{"compound": "trigonal InNi2AgSb", "space_group": "P3m1, no. 156", "method": "MS-PBEl", "average volume per atom [Å^3/atom]": 16.9}
{"compound": "BCT-zinc oxide", "method": "hybrid DFT (HSE06)", "calculated minimum direct energy gap [eV]": 2.345, "experiment": "ZnO (wurtzite, P63mc): band gap = 3.37 eV (bulk)"}
{"compound": "monoclinic CdTlNaS2", "space_group": "C2/m, no. 12", "method": "BEEF-vdW", "formation energy from the elements [eV atom⁻¹]": -0.75}
{"compound": "SnGe3", "space_group": "Cm", "method": "DFT-LDA", "average volume per atom [Å^3/atom]": 24.5}
{"compound": "tetragonal SnMg2SiP4", "space_group": "I-4, no. 82", "method": "DFT (PBEsol)", "remark": "doubtful", "effective mass of electrons [m0]": 0.59}
{"compound": "dhcp palladium", "space_group": "P6_3/mmc, no. 194", "method": "GFN1-xTB (tight binding)", "wavenumber of the lowest-lying optical phonon at the Brillouin zone centre (negative if imaginary) [cm^-1]": 39.13}
{"compound": "rhombohedral Zn4CuY", "space_group": "R3m, no. 160", "method": "hybrid DFT (HSE06)", "wavenumber of the lowest-lying optical phonon at the Brillouin zone centre (negative if imaginary) [cm^-1]": 73.10}
{"compound": "tetragonal PdLaGe2Si", "space_group": "I4mm, no. 107", "system": "-2% biaxial strain in the (100) plane", "method": "DFT (PBEsol)", "average volume per atom [Å^3/atom]": 18.7}
{"compound": "monoclinic titanium triselenide", "space_group": "P2_1/m, no. 11", "system": "+1.2% shear strain between [010] and [100]", "method": "GFN1-xTB (tight binding)", "DOS within ~0.2 eV of EF [states/eV per atom]": 0.211}
{"compound": "monoclinic MoTa5", "space_group": "P2/m, no. 10", "method": "r2SCAN+D3(BJ)-ATM+SOC", "average volume per atom [Å^3/atom]": 17.4}
{"compound": "orthorhombic Sr3SeTe2", "space_group": "Immm, no. 71", "method": "DFT (r2SCAN)", "ρ [g/cc]": 4.668, "mean nearest-neighbour distance [Å]": 3.236, "lattice constant a [Å]": 4.627, "b-axis length [Å]": 6.584, "cell parameter along the c axis [Å]": 13.94, "⟨d⟩ from the Sr site to its 6 NNs [Å]": 3.285}
{"compound": "trigonal InHgRbBr6", "space_group": "P312, no. 149", "system": "on the lattice of CsHgInBr6", "method": "DFT (r2SCAN)", "wavenumber of the lowest-lying optical phonon at the Brillouin zone centre (negative if imaginary) [cm^-1]": 30.37, "⟨ε∞⟩": 3.074, "long-wavelength refractive index n∞ averaged over polarisation directions": 1.753}